DFT results

crystal  space group  functional  result
Ag6RbSb3  Cm, no. 8  PBEsol  energy of formation -0.1 eV per atom
Cd4Cu3O12Th  Im-3, no. 204  r2SCAN  computed band gap 0.0 eV